AlBa3O [#221] / HSE / bulk modulus 34 GPa
MoW2NbS8 [#25], bismuth atom occupying a tungsten lattice site (Bi_W) (site 2 of 2), 1 out of 4 / r²SCAN-L (remark: doubtful: it includes the strain energy of another functional's geometry) / substitution energy 5.40 eV
SnCdSCl2 [#63] / HSE / calculated widest gap near the Fermi level 3.312 eV / calculated gap between filled and empty levels 3.312 eV [experimental value: SnCdSCl2 (orthorhombic): band gap = 2.87 eV]
NbCrSi [P-62m], (10-10) surface, 5.7 Å film / HSEsol (remark: doubtful: it includes the strain energy of another functional's geometry) / surface energy 2.53 J/m2
K3SiTe3 [#12], boron atom occupying a silicon lattice site (B_Si), 1 out of 4 / r²SCAN / lattice constant a 9.703 Å / lattice constant b 13.61 Å / lattice constant c 8.953 Å / mean distance from the doped site to its 4 nearest neighbours 2.238 Å / change in volume per atom -1.311 %
Sr3InO [Pmma], neutral Sr vacancy (9-fold site), 30-atom cell / r²SCAN+D3(BJ) / density of states within about 0.4 eV of the Fermi level 0.493 states/eV per atom
IrFeV3Ta3 [#146] / GGA-PBEsol / formation energy -0.29 eV/atom
Ag4Sr [#139] / HSE / density of states within about 0.2 eV of the Fermi level 0.308 states/eV per atom
Ag2V3SbS6 [#189] / PBEsol+DMFT / largest lasting moment of a d shell in the paramagnet 0.279 μB / largest instantaneous moment of a d shell 1.821 μB
Ga4Zn3Ba [#123] / GGA-PBEsol (remark: doubtful) / density of states within about 0.4 eV of the Fermi level 0.381 states/eV per atom
La2Ir4Sn3Ge [P-4m2], neutral Sn-on-Ir antisite (site 1 of 3), 30-atom cell, from the pure elements / HSE (remark: doubtful: it includes the strain energy of another functional's geometry) / formation energy 1.36 eV
ZnCuTi6 [#123] / BEEF-vdW / density of states within about 0.4 eV of the Fermi level 1.401 states/eV per atom
Mo3TiSi2C6 [#156] / GGA-PBEsol / density of states within about 0.4 eV of the Fermi level 0.423 states/eV per atom
RhCo3Ag2 [P1] / HSE12s / calculated band gap 0.00 eV
Rh2Ti2Y [#139], neutral vacant rhodium site (Va_Rh), 25 atoms/cell / r²SCAN / density of states within about 0.4 eV of the Fermi level 0.997 states/eV per atom
Hf2RuZn [P4/mmm] / GGA-PBEsol / elastic constant C33 198.9 GPa / elastic constant C44 78.35 GPa / Poisson's ratio (Hill average) 0.307 / longitudinal speed of sound in a polycrystal 4.460 km/s / transverse speed of sound in a polycrystal 2.355 km/s / elastic Debye temperature 305.0 K
In3Rh2Ir [#65] / PET-OMat-S (machine-learned potential) / formation energy -0.29 eV/atom
Zn3Zr12Hf [#123], neutral zirconium-on-zinc antisite defect (Zr_Zn) (site 1 of 2), 32 atoms/cell / r²SCAN / density of states within about 0.4 eV of the Fermi level 1.078 states/eV per atom
UO2Br [#63], ultrathin sheet, thickness 1 layer / rVV10 / mean distance to the nearest neighbour 2.334 Å / height between the outermost atoms 7.632 Å / lattice constant a 4.016 Å / lattice constant b 4.168 Å
Nb2C [#164] / r²SCAN / volume 14.1 Å³/atom
Ga2Mg5 (001) surface [#15], 9.1-Å-thick slab / GGA-PBEsol / mean distance to the nearest neighbour 2.767 Å / distance between the film's outermost nuclei 7.586 Å / shortest distance between two atoms 2.694 Å
MnMg2I6 [#162], ultrathin sheet, 2 layers thick / r²SCAN+rVV10 / cleavage energy 0.21 J/m2
In5GaAs4Sb2 [Pmm2], neutral In vacancy (site 1 of 5), 24-atom cell / optPBE-vdW / calculated gap between filled and empty levels 0.000 eV
AlAu2Zr3 [#227], titanium atom occupying a zirconium lattice site (Ti_Zr), 1 out of 12 / AM05 (remark: doubtful: it includes the strain energy of another functional's geometry) / substitution energy 0.38 eV
InZn2Hf3 (101) surface [#123], 11.7-Å-thick slab / mBEEF / density of states within about 0.2 eV of the Fermi level 1.020 states/eV per atom
AlAu2Ag6 [#71] / vdW-DF2 / volume 19.7 Å³/atom
Ti4NO (100) surface [#109], 10.4-Å-thick slab / HSE (remark: doubtful: it includes the strain energy of another functional's geometry) / surface energy 2.42 J/m2
Ti [#191] / SG4 / density of states within about 0.2 eV of the Fermi level 0.991 states/eV per atom / mean Fermi velocity 2.220 10⁵ m/s
Rh2InSn [I4/mmm] / HSE / calculated band gap 0.00 eV
CuRuNb (110) surface [#107], 9.1-Å-thick slab / HISS / calculated band gap 0.00 eV
AlGa5As4Sb2 [#25], indium atom occupying a gallium lattice site (In_Ga) (site 2 of 5), 1 out of 10 / HSE / calculated widest gap near the Fermi level 0.864 eV / calculated gap between filled and empty levels 0.864 eV
SnZnMnSe4 [#74], neutral vacant zinc site (Va_Zn), 28-site supercell, all Δμ = 0 relative to the elemental phases / r²SCAN / formation energy 1.47 eV